Simulation summary

crystal, space group, system, theory, remark, mean outward relaxation of the nearest neighbours around the defect [Å], largest atomic shift in the host crystal [Å]
monoclinic Hf1 Pt3 S2 Se6, Cm, "neutral Se-on-S antisite (SeS) (next to 1 Hf and 2 Pt), 24-atom supercell", r²SCAN+D3(BJ), -, 0.032, 0.075
tetragonal Fe1 Ni6 Zn1, P4/mmm, "neutral vacancy on the Ni sublattice (VNi) (next to 4 Fe and 8 Ni), 32-atom supercell", DFT (PBEsol), -, -0.034, 0.034
tetragonal Al1 Fe2 Ta1, P4/mmm, "neutral vacancy on the Fe sublattice (VFe), 32-atom supercell", r2SCAN meta-GGA, -, -0.021, 0.073
tetragonal In1 Ni5 Zn4, P4/mmm, "neutral In-on-Ni antisite (InNi) (site 3 of 3), 40-atom supercell", r2SCAN meta-GGA, -, 0.104, 0.261
trigonal Mo3 S3 Se5 Ta1, P3m1, "neutral Mo-on-Se antisite (MoSe) (site 2 of 5), 36-atom supercell", rev-vdW-DF2, -, -0.162, 0.162
orthorhombic Ag2 In1 Sr5, Fmmm, "neutral vacancy on the In sublattice (VIn), 32-atom supercell", r2SCAN meta-GGA, -, 0.062, 0.209
trigonal ordered Ga₀.₅Al₀.₅As, P3m1, "neutral vacancy on the Al sublattice (VAl) (site 3 of 3), 36-atom supercell", r2SCAN meta-GGA, -, -0.177, 0.193
In6N3PAs2, Cm, "neutral P-on-N antisite (site 1 of 3), 36-atom cell", r2SCAN meta-GGA, -, 0.287, 0.357
CaPt2O4, P42/mmc, "neutral Pt vacancy, 28-atom cell", r2SCAN meta-GGA, -, 0.003, 0.234
rhombohedral Fe1 Ga1 Se8 V3, R3m, "neutral vacancy on the Se sublattice (v_Se) (next to 3 V), 26-atom supercell", r2SCAN meta-GGA, -, 0.316, 0.448
tetragonal Mg1 Ni1 Si1, I4/mmm, "neutral Si-on-Mg antisite (SiMg), 30-atom supercell", r2SCAN meta-GGA, -, -0.085, 0.234
ZrGe5N8, I-4, "neutral N vacancy (next to 3 Ge), 28-atom cell", r2SCAN meta-GGA, -, -0.026, 0.163
trigonal Al1 N2 W1, P3m1, "neutral vacancy on the Al sublattice (VAl) (site 1 of 2), 32-atom supercell", r2SCAN meta-GGA, -, 0.136, 0.175
orthorhombic ordered Ge₀.₂₅Si₀.₇₅, Pmmn, "neutral vacancy on the Si sublattice (VSi) (next to 1 Ge and 3 Si), 32-atom supercell", r2SCAN meta-GGA, -, -0.120, 0.187
orthorhombic Co4 Mo1 Pt2 Ta1, Amm2, "neutral Mo-on-Ta antisite (MoTa), 32-atom supercell", r2SCAN meta-GGA, -, -0.019, 0.027
monoclinic Ga2 In2 S1 Te5, Cm, "neutral S-on-Te antisite (STe) (next to 1 Ga and 2 In), 30-atom supercell", r2SCAN meta-GGA, -, -0.131, 0.187
In7P5Sb2, R3m, "neutral P vacancy (site 5 of 5), 42-atom cell", r2SCAN meta-GGA, -, -0.359, 1.205
cubic Fe2 Sn1 Ta1, Fm3̄m, "neutral Sn-on-Ta antisite (SnTa), 32-atom supercell", r2SCAN meta-GGA, not the ground state, -0.043, 0.085
Ga8P3As5, Cm, "neutral As vacancy (site 5 of 5), 32-atom cell", r2SCAN meta-GGA, -, -0.138, 0.506
Ti2Sn3S6Se4, P3m1, "neutral S vacancy (site 2 of 6), 45-atom cell", r²SCAN+D3(BJ), -, 0.383, 0.397
tetragonal N3 Ti4, I4/mmm, "neutral vacancy on the Ti sublattice (VTi) (5-fold site), 35-atom supercell", r2SCAN meta-GGA, -, 0.079, 0.084
monoclinic Hf1 N3 Ti1 Zr1, P2/m, "neutral Hf-on-Zr antisite (HfZr), 24-atom supercell", r2SCAN meta-GGA, -, -0.037, 0.040
triclinic Hf1 N8 Nb5 Ta2, P1, "neutral vacancy on the N sublattice (VN) (site 7 of 8), 32-atom supercell", r2SCAN meta-GGA, -, -0.005, 0.035
monoclinic Li8 O16 Se3 Te1, P2, "neutral vacancy on the Li sublattice (VLi) (site 3 of 5), 28-atom supercell", HSE06 hybrid DFT, "doubtful: the cell, or its vacuum, may be too small for this result", 0.099, 0.209